{"compound": "3C-SiC", "space_group": "F-43m", "system": "W on Si's site, net spin 0 μB at charge +2 and 1 μB at charge +1", "method": "HSE06 + one-dimensional multiphonon theory", "remark": "from an extrapolated curve; other routes probably dominate; such values missed their lab check badly, and real capture can be far faster", "σn (direct multiphonon, 300 K, q = +2) [cm²]": 1.6e-21, "σn (direct multiphonon, 150 K, q = +2) [cm²]": 2.5e-21, "σn (direct multiphonon, 450 K, q = +2) [cm²]": 1.6e-21, "direct multiphonon electron capture coefficient at room temperature for the defect in charge state +2 [cm³/s]": 3.3e-14, "activation energy of the electron capture cross-section near 300 K, charge state +2 [eV]": -0.01}
{"compound": "one additional H atom incorporated in an amorphous W₄N matrix", "system": "in one cell, at the highest saddle of the easiest endless path, with nearby atoms W 1.85, W 1.87, W 1.88 Å away", "method": "DFT-r2SCAN", "remark": "a learned potential made the glass", "imaginary wavenumber of H with the host held fixed, lowest of its three modes [cm^-1]": 591, "ν2 of H (fixed host, ν1 ≤ ν2 ≤ ν3) [cm^-1]": 1291, "vibration frequency of the stiffest of the three hydrogen modes in a static host [cm^-1]": 1676}
{"compound": "one Sc atom on free-standing monolayer 1T-PtS2 with one S vacancy in the upper face", "method": "rev-vdW-DF2 on r²SCAN+rVV10 geometries", "remark": "the same calculation in r2SCAN+rVV10 missed its lab check", "transition-state energy for penetration relative to the free atom [eV]": -4.00, "energy at the top of the pass-through path measured from the adatom state on the pristine monolayer [eV]": 0.34}
{"compound": "wurtzite GaN", "space_group": "P6₃mc", "system": "arsenic-zinc pair (AsN–ZnGa), in its lowest form at each charge", "method": "DD-r²SCAN", "remark": "not checked against measurements", "minimum principal component of the elastic dipole tensor for q = 0 (positive = expansive) [eV]": 16.9, "intermediate eigenvalue of the elastic dipole tensor in charge state 0 (positive for lattice expansion) [eV]": 23.7, "maximum eigenvalue of the elastic dipole tensor Pij for q = 0 (positive = expansive) [eV]": 25.3}
{"compound": "amorphous indium gallium zinc oxide with an atomic ratio of In:Ga:Zn = 2:1:1", "system": "O atom (bonded to 1 In, 1 Ga and 1 Zn; to 1 In, 1 Ga and 2 Zn without the defect; 2.56 Å from the defect) at interstitial H (charge -1; as H on metal; nearest metals In at 1.8 Å, In at 1.9 Å, Zn at 2.7 Å, Zn at 3.0 Å and In at 3.2 Å)", "method": "HSE06 on r²SCAN geometries", "remark": "such values missed their lab check; a learned potential made the glass; usually not the lowest form at this charge", "C_Q(¹⁷O) [MHz]": 5.42}
{"compound": "m-HfO₂", "system": "sulfur-tantalum pair (SO–TaHf), charge -1, spin 1, on the O site with 3 Hf at a mean 2.08 Å, about C1 symmetry, nucleus: Ta with 6 O at 2.14 to 2.24 Å and 1 S at 2.33 Å, part of the defect and with the most spin", "method": "PBEsol on HSE06 geometries", "remark": "transition-metal guests' couplings missed their lab check; the orbital term is left out, and may be large; the isotropic part lacks core polarization", "¹⁸¹Ta anisotropic hyperfine parameter b (A∥ = a + 2b) [MHz]": 18.2}
{"compound": "aqueous [Mn(CH2N5)2(H2O)4]", "system": "octahedral, sextet, ligand bound by 2 ring N; ligand, in any protonation state: 5-aminotetrazolate", "method": "ωB97M-V/SMD//B3LYP-D4 with no outer waters", "Mn partial atomic charge (IAO) [e]": 1.43, "mean intrinsic atomic orbital charge per 5-aminotetrazolate ligand [e]": -0.78, "average H2O ligand charge (IAO) [e]": 0.03, "intrinsic atomic orbital (IAO) charge of the most positive hydrogen [e]": 0.432, "spin population at the Mn center": 4.79}
{"compound": "the aqueous cleavage of the Si-O bond of SiF3-OAl(OH)2(H2O) (a cluster model of a silicate of Al) by HF2⁻", "system": "3 further explicit waters, etchant at 1 mol/L, associative path", "method": "ωB97M-V/C-PCM//B3LYP-D4", "remark": "this method missed its lab check; includes the metal's uptake of water; the metal may hold too few waters; forms with a further bridge, which can be much lower, were left out", "ΔGRC relative to isolated reactants (T = 25 °C) [kJ mol⁻¹]": -17.3, "ΔG_TS1 relative to the sum of the isolated reactants (Si–F bond making, T = 25 °C) [kJ mol⁻¹]": -13.7, "relative Gibbs energy of intermediate 1 (adduct, 25 °C, separated reactants = 0) [kJ mol⁻¹]": -34.2, "ΔG(IM2) relative to isolated reactants (adduct, T = 25 °C) [kJ mol⁻¹]": -33.3, "Gibbs free energy of the third transition state (Si–F bond formation with 2 H transfers) relative to the separated reactants at 25 °C [kJ mol⁻¹]": -13.3, "Int3 adduct free energy vs. free reactants (25 °C) [kJ mol⁻¹]": -60.8}
{"compound": "HfSi2", "space_group": "Cmcm", "system": "free-standing 0.82 nm diameter [100] nanowire, 12 atoms per repeat, as Hf4Si8", "method": "PBEsol on rescaled r²SCAN geometries", "remark": "not checked against measurements; partly reconstructed from the ideal cut", "formation energy per atom relative to the parent bulk crystal at 0 K [eV per atom]": 1.079, "effective surface energy γ_eff at 0 K (excess energy per nominal area) [J/m2]": 2.22}
{"compound": "TaN", "space_group": "P-6m2", "system": "WC-type structure, in tension along [2-1-13], other stresses relaxed", "method": "DFT-r2SCAN", "remark": "past the first instability in r2SCAN", "dilatation at 15% applied strain in tension [%]": 8.6, "dilatation at 17.5% applied strain in tension [%]": 9.9, "dilatation at 20% applied strain in tension [%]": 11.1, "dilatation at 22.5% applied strain in tension [%]": 12.1}
{"compound": "amorphous In-Zn-O with In:Zn = 5:1", "system": "O atom (bonded to 4 In; 3.61 Å from the defect) at an O vacancy (charge +2; the missing O was bonded to 3 In; nearest metals In at 2.5 Å, In at 2.6 Å, In at 2.6 Å, In at 3.4 Å and In at 3.4 Å)", "method": "DFT-r2SCAN", "remark": "such values missed their lab check; a learned potential made the glass", "C_Q(¹⁷O) [MHz]": -3.09, "electric-field-gradient (EFG) asymmetry η": 0.80}
{"compound": "one N atom on a free-standing graphene sheet with a 21.8° pentagon–heptagon tilt boundary", "system": "at the transition state for passing through", "method": "RPBE-D3(0) on r²SCAN+rVV10 geometries", "remark": "bonds of the sheet break open", "total magnetic moment [μB]": 0.86}
{"compound": "amorphous In-Zn oxide (In:Zn = 2:1)", "system": "Zn atom (bonded to 5 O and 1 H; to 5 O without the defect; 2.25 Å from the defect) at interstitial H (charge -1; as H on metal; nearest metals Zn at 1.6 Å, Zn at 2.2 Å, Zn at 2.7 Å, In at 2.8 Å and Zn at 3.0 Å)", "method": "DFT-r2SCAN", "remark": "not checked against measurements; a learned potential made the glass; usually not the lowest form at this charge; includes a lasting rearrangement of the glass; without the cell's charged background, about 0.2 eV higher per unit of positive charge; with the core hole its sign may differ", "initial-state Zn 1s core-level binding energy shift relative to the Zn average in the defect-free film [eV]": -0.15, "Zn 1s binding energy shift in the initial-state approximation, relative to the same atom without the defect [eV]": 0.06}
{"compound": "otherwise H-terminated Si(110)", "system": "band of the Si-O stretch of OH bonded to Si (mixed with the bend of OH bonded to Si; motion of the slab's own bonds; one mode per cell) at the reacting site after the step H2O(g) → OH* + H* (at two bonded surface atoms (bare Si and bare Si)), 1.3 nm² cell", "method": "rev-vdW-DF2", "remark": "not checked against measurements; the product may have lower forms", "out-of-plane IR intensity per cell [km/mol]": 39}
{"compound": "amorphous Ga-Zn-O with Ga:Zn = 1:1", "system": "Zn atom (bonded to 4 O; 3.32 Å from the defect) at interstitial H (charge -1; as H on metal; nearest metals Zn at 1.6 Å, Zn at 1.8 Å, Ga at 3.1 Å, Ga at 3.2 Å and Zn at 3.3 Å)", "method": "DFT-r2SCAN", "remark": "such values missed their lab check; a learned potential made the glass; usually not the lowest form at this charge", "⁶⁷Zn quadrupolar coupling constant C_Q [MHz]": 32.1, "electric-field-gradient (EFG) asymmetry η": 0.64}
{"compound": "antimony-doped diamond (Fd-3m, 0.781% of C sites substituted, 1.4×10²¹ cm⁻³)", "system": "periodic array of neutral dopants, at the undoped r2SCAN lattice, no spin-orbit coupling", "method": "TASK on r²SCAN geometries", "remark": "not checked against measurements", "band velocity renormalization v/v_undoped at the Fermi surface (corrected for Brillouin-zone folding)": 0.99, "band-unfolding weight on the Fermi surface [%]": 83, "fraction of the band's weight on antimony at the Fermi surface [%]": 6.0, "host band weight on the substitution site before doping (at the Fermi surface) [%]": 0.8}
{"compound": "Zn₂SnO₄ (P₄₁₂₂) doped to 1.5×10²¹ cm⁻³ with Ce on the Zn sublattice (6.25% of sites)", "system": "periodic array of neutral dopants, site beside 4 O, at the undoped r2SCAN lattice, site symmetry 2, no spin-orbit coupling", "method": "DFT-r2SCAN", "remark": "the same calculation in HSE06 missed its lab check", "Moss–Burstein shift from rigid-band filling of the pure host to the same electron concentration [eV]": 1.375, "optical mass m_opt of the unperturbed host bands filled to the same electron concentration [mₑ]": 0.471, "unscreened ħω_p (undoped host, rigid bands, same electron concentration) [eV]": 2.13}
{"compound": "gaseous Sn(NEtMe)3", "system": "name: tris(ethylmethylamido)tin", "method": "G0W0@ωB97X-D3(BJ)//ωB97X-D3(BJ)", "remark": "not checked against measurements", "negative of the energy of occupied level 7 relative to vacuum, counted from the highest, degenerate levels grouped [eV]": 11.0, "negative of the energy of occupied level 8 relative to vacuum, counted from the highest, degenerate levels grouped [eV]": 12.2, "negative of the energy of occupied level 9 relative to vacuum, counted from the highest, degenerate levels grouped [eV]": 12.4, "negative of the energy of occupied level 10 relative to vacuum, counted from the highest, degenerate levels grouped [eV]": 12.5, "negative of the energy of occupied level 11 relative to vacuum, counted from the highest, degenerate levels grouped [eV]": 12.8, "negative of the energy of occupied level 12 relative to vacuum, counted from the highest, degenerate levels grouped [eV]": 13.0}
{"compound": "monoclinic O₂Zr", "space_group": "P2₁/c", "system": "fluorine-gallium pair (FO–GaZr), in its lowest form at each charge", "method": "DFT-HSE06", "remark": "not checked against measurements", "ΔEf (q = -2, EF = E_VBM) at a hydrostatic volume change ΔV/V0 = -1.5% [meV]": 249, "ΔEf (q = -2, EF = E_VBM) at a hydrostatic volume change ΔV/V0 = +1.5% [meV]": -227, "change in defect formation energy at +2% biaxial strain in the (001) plane for charge state -2, with the Fermi level at the VBM [meV]": -470, "ΔEf (q = -2, EF = E_VBM) at -1% strain under uniaxial stress along [100] [meV]": 142, "ΔEf (q = -2, EF = E_VBM) at +1% strain under uniaxial stress along [100] [meV]": -149}
{"compound": "substitutional As on the Se site in a freestanding pentagonal PdSe₂ monolayer", "method": "DFT-HSE06", "remark": "such sites, shapes and spins missed their lab check", "M_tot (spin only, q = +1) [μB]": 0.0, "d(As–Se) to the nearest neighbour at q = +1 [Å]": 2.27, "Bader charge of the As atom in charge state +1 [e]": 0.48, "M_tot (spin only, q = 0) [μB]": 1, "d(As–Se) to the nearest neighbour at q = 0 [Å]": 2.34, "Bader charge of the As atom in charge state 0 [e]": 0.32}
{"compound": "bare Cu(100)", "system": "Cl atom (bonded to Zr, and to Cu of the surface; one of 4 alike) of intact adsorbed ZrCl4, coverage 0.99 per nm²", "method": "RPBE ΔSCF on r²SCAN+rVV10 geometries", "remark": "its lab check passed, but had no case like this", "Cl 2p3/2 core-level binding energy relative to EF (calibrated against one experimental peak) [eV]": 198.64}
{"compound": "SiH3SiH2 adsorbed on Si-terminated tetragonal MoSi2(112) precovered with 8.1 Cl per nm²", "system": "1.24 nm² cell", "method": "optB88-vdW//rev-vdW-DF2", "remark": "the same calculation in rev-vdW-DF2 missed its lab check on clean surfaces; the surface itself rearranges; the layer rearranges into a higher form than its reference, and a lower one may exist; the layer has a lower arrangement that the search missed; may include a further rebuilding of the surface", "E_f (vs. SiH₄(g), H₂(g)) [eV]": 0.27, "ΔΔE_ads vs. clean surface (positive = weaker binding) [eV]": 1.20}
{"compound": "amorphous InGaZnO₄ with an amorphous Al₂O₃ overlayer", "system": "O atom (bonded to 1 H at 0.97 Å and 2 In at 2.15 to 2.22 Å; bonded to the added H; 6.9 Å into the amorphous InGaZnO4 from the interface) at W on Ga's site with added H (charge +4; 6.7 Å into the amorphous InGaZnO4 from the interface) in a stack", "method": "r²SCAN ΔSCF on HSE06 geometries", "remark": "atoms' shifts narrowly missed their lab check; one small model of the interface; includes a wider rearrangement of the stack", "ΔEB(O 1s) relative to the same atom in the defect-free system [eV]": 2.41}
{"compound": "oxygen vacancy with incorporated sulfur near the interface between amorphous HfO₂ and the amorphous In₂O₃ beneath it", "system": "2.4 Å into the amorphous In2O3 from interface 1", "method": "TASK", "remark": "one site in one model; the glass itself may hold the carrier; includes a wider rearrangement of the stack; its depth differs with its charge; the same calculation in HSE06 missed its lab check", "ε(+4/0) − E_VBM, a-In₂O₃ [eV]": 1.44}
{"compound": "amorphous indium gallium zinc oxide with an atomic ratio of In:Ga:Zn = 2:3:1", "system": "O atom (of a hydroxyl; neighbours In at 2.14 Å (which has 5 O), In at 2.37 Å (6 O), In at 2.43 Å (5 O); H at 0.986 Å; 0.99 Å from the defect) at interstitial H (charge +1; as a hydroxyl; nearest metals In at 2.5 Å, In at 2.6 Å, In at 2.8 Å, In at 2.9 Å and Ga at 3.1 Å)", "method": "r²SCAN with half a core hole", "remark": "such values missed their lab check; a learned potential made the glass", "O K-edge absorption onset shift relative to the same atom without the defect [eV]": 2.00, "shift of the intensity-weighted mean energy of the O K-edge absorption vs. the same atom with the defect absent [eV]": 1.51}
{"compound": "reaction Ni(tmeda)Cl2* → Ni(CH3N(CH2)CH2CH2N(CH3)CH3)Cl2* + H* on Ni/Si-terminated NiSi(111) precovered with 7.8 Ni per nm²", "system": "1.54 nm² cell, tmeda: tetramethylethylenediamine", "method": "harmonic transition-state theory on RPBE//rev-vdW-DF2", "remark": "an adsorbed state may be short-lived; it may split as it lands; may be too fast, as any rise to the separated fragments isn't counted; may be bound too weakly, as this method favours another spin", "200 °C forward rate constant, log10(k/s⁻¹)": 1.1, "300 °C forward rate constant, log10(k/s⁻¹)": 3.1, "400 °C forward rate constant, log10(k/s⁻¹)": 4.5}
{"compound": "BiSbTe3", "space_group": "P2/m", "system": "Re on Bi's site, an ordered alloy", "method": "r²SCAN+rVV10 with HSE06 band edges", "remark": "an unsure finite-size correction; a charge may not be stable; such peaks were too low in GaN; this method missed its lab check on levels", "peak emission energy Eem for hole capture at charge 0 (if radiative) [eV]": 0.36}
{"compound": "F/a-Al₂O₃ at 7.2 F atoms nm⁻²", "system": "Cl atom (bonded to Cl) of intact adsorbed Cl2, coverage 0.90 per nm²", "method": "r²SCAN ΔSCF on r²SCAN+rVV10 geometries", "remark": "its lab check passed, but had no case like this; one small patch, and a learned potential made the glass; the surface is metastable, as it has a lower form; less sure, as electrons probably drifted into a level that the hole pulls down", "Cl 2p3/2 binding energy (referenced to the vacuum level of the adsorbate-free surface, calibrated to one measured line) [eV]": 207.29}
{"compound": "AlN, layered hexagonal, buckling suppressed by constraint, cation-site dopants In (4.17%) and Gd (4.17%)", "system": "stress-free, one quasi-random Al44In2Gd2N48 cell", "method": "r²SCAN+rVV10", "average AIM (Bader) charge of Al [e]": 2.52, "average AIM (Bader) charge of In [e]": 1.64, "average AIM (Bader) charge of Gd [e]": 1.85, "average AIM (Bader) charge of N [e]": -2.46}
{"compound": "Li atom dissolved interstitially in amorphous TiSi₂O₆", "system": "Fermi level at mid-gap", "method": "DD-PBE0 on r²SCAN geometries", "remark": "not checked against measurements; a learned potential made the glass", "most stable charge state [e]": 1}
{"compound": "P-doped 2H-MoSe₂ (P63/mmc) with 1% of Se sites substituted (3.2×10²⁰ cm⁻³)", "system": "bulk layered crystal, periodic array of neutral dopants, at the undoped r2SCAN+rVV10 lattice, no spin-orbit coupling", "method": "TASK on r²SCAN+rVV10 geometries", "remark": "the same calculation in HSE06 missed its lab check; the mass is rough, as the band is strongly mixed", "optical effective mass of the valence-band holes [mₑ]": 1.02, "bare free-carrier plasmon energy [eV]": 0.662}
{"compound": "substitutional boron on an tantalum site in a-TaB₂", "system": "mean over sites", "method": "DFT-r2SCAN", "remark": "not checked against measurements; a learned potential made the glass", "E_sub (vs. bulk B and bulk Ta) [eV]": 3.09}